First-principles data

MoMgSe₄ (space group C2/c), +1.5% (010) biaxial strain | DFT-LDA | density of states within about 0.4 eV of the Fermi level: 0.344 states/eV per atom | energy relative to the unstrained cell: 2.453 meV/atom | mean in-plane stress, positive in tension: 1.170 GPa